First-principles data

Cd$_{8}$S$_{2}$Se$_{3}$Te$_{3}$ (space group Pm) / DFT-LDA (remark: doubtful: it includes the strain energy of another functional's geometry) / E$_{form}$ -0.4 eV atom⁻¹
Ni$_{2}$PdCo$_{2}$ (space group R$\bar{3}$m) / DFT (PBEsol) / a 2.538 Å / length of lattice vector c 30.67 Å / density ρ 9.953 g/cm3 / average nearest-neighbor distance 2.448 Å / distance from palladium to the closest atom in its first coordination shell 2.538 Å / maximum first-shell bond length around palladium 2.627 Å
indium monotelluride (InTe), two-dimensional structure / DFT (PBEsol) / lowest zone-center optical phonon frequency (negative if imaginary) 30.58 cm⁻¹
NiPtCo (space group Imm2), (001) plane strained biaxially by +2% / MACE-MPA-0 (machine-learned potential) / ΔE vs. the undeformed cell 11.93 meV per atom / direction-averaged in-plane stress σ$_{ip}$ (positive for tension) 7.303 GPa